Within DFT-r2SCAN, the (112) surface of Al2S3 [I41/amd] (ending in half a plane of AlS2 over AlS2 and S) is found to have an average surface stress (fxx + fyy)/2 (positive in tension) of 1.1 N/m.
a (201)-oriented monoclinic Mg-Pd-Zn compound Mg₈Pd₂Zn surface [C2/m] (Mg-terminated, with Mg and Mg beneath) was studied in DFT-r2SCAN, where its Mg surface-atom displacement along the outward normal, referenced to the slab center equals -0.28 Å.
Within r2SCAN+rVV10, the (011) surface of black P [Cmce] (ending in P over P) is found to have an average surface stress (fxx + fyy)/2 (positive in tension) of 0.0 N/m.
Within r2SCAN+rVV10, the (102) surface of MgZnTe2 [I-42d] (ending in Te over Mg2Zn2Te2) is found to have an average surface stress (fxx + fyy)/2 (positive in tension) of 0.3 N/m.
Within r2SCAN with HSE06 band edges, a substitutional Be impurity at the B site in tetragonal Cu₂GaBS₄ [I-4] is found to have a number of unpaired electrons (q = 0) of 1 and a number of unpaired electrons (q = -1) of 0.00.
A substitutional Ni impurity at the Sn site in orthorhombic strontium tin oxide (SrSnO₃) [Cmcm] was studied in r2SCAN with HSE06 band edges (remark: further charges may be stable), where its number of unpaired electrons (q = +1) equals 1, its number of unpaired electrons (q = 0) equals 0.00, its number of unpaired electrons (q = -1) equals 1 and its number of unpaired electrons (q = -2) equals 2.
a (210)-oriented B1 SrTe surface (SrTe-terminated, with SrTe beneath) was studied in r2SCAN+rVV10, where its specific surface energy equals 0.63 J/m^2.
Within DFT-r2SCAN, a (110)-oriented tetragonal Ca-Mg-In compound Ca₅MgIn₄ surface [P4/mmm] (Ca₅MgIn₄-terminated, with Ca₅MgIn₄ beneath) is found to have a Mg surface-atom displacement along the outward normal, referenced to the slab center of -0.31 Å and an In surface-atom displacement along the outward normal, referenced to the slab center of -0.12 Å.
Within DFT-HSE06, the In-In pair (In_Sn–In_Sn) in romarchite (SnO) is found to have a magnetic moment (q = 0) of 0 μ_B, a magnetic moment (q = -1) of 1 μ_B and a magnetic moment (q = -2) of 0 μ_B.
Within DFT-r2SCAN, a (011)-oriented orthorhombic ordered Zr₀.₅Ti₀.₅ surface [Amm2] (Ti-terminated, with Ti and Zr beneath and, on the other side, terminated by 2 Zr, with Zr beneath) is found to have a surface energy averaged over both terminations of 1.90 J/m^2 and a mean direction-averaged surface stress (tensile positive) of 2.0 N/m.
The (10-1) surface of Cu2MoO5 [C2/m] (ending in O over O) was studied in DFT-r2SCAN, where its local moment on the copper atoms nearest the surface equals 0.61 μ_B.
Within DFT-HSE06, the B-Li pair (B_Ga–Liᵢ) in alpha-GaN is found to have an association energy (positive if bound) for EF at the VBM of 0.17 eV, an association energy (positive if bound) for EF at midgap of 0.21 eV, an association energy (positive if bound) for EF at the CBM of 0.21 eV and an association energy (positive if bound) for neutral defects of 0.21 eV.
a (001)-oriented monoclinic YP₃O₉ surface [P2₁/m] (YO-terminated, with O and 2 O beneath, from the bulk band edges) was studied in DFT-r2SCAN, where its ionization potential equals 7.26 eV.
Within DFT-r2SCAN, a (01-12)-oriented rhombohedral Zr-Co-Ir compound Zr₂Co₃Ir surface [R-3m] (terminated by a half-occupied layer of Co, with Zr beneath) is found to have a Co surface-atom displacement along the outward normal, referenced to the slab center of -0.23 Å.
Within DFT-HSE06, the (11-2) facet of monoclinic barium strontium calcium telluride (Ba₃SrCa₂Te₆) [C2/m] (Ba₃SrCa₂Te₆-terminated, with Ba₃SrCa₂Te₆ beneath, from the bulk band edges) is found to have an ionization potential of 4.76 eV.
Within DFT-r2SCAN, a (210)-oriented orthorhombic Yb-Ni compound YbNi surface [Pnma] (Ni-terminated, with Yb beneath) is found to have a local moment on the ytterbium atoms nearest the surface of 0.25 μ_B.